## bare W(110), (cyclopentadienyl)tris(dimethylamido)hafnium adsorbed, 1.13 nm² cell
r²SCAN+rVV10 results
remark: crowded by its periodic images; the adsorbed molecule has a nearly broken bond
closest approach of the molecule's C to any surface W atom: 2.14 Å
closest approach of the molecule's Hf to any surface W atom: 2.99 Å
closest approach of the molecule's N to any surface W atom: 2.31 Å
adsorption-induced elongation of the molecule's longest-stretched Hf-C bond: 89 %
Bader charge of the adsorbate: -1.42 e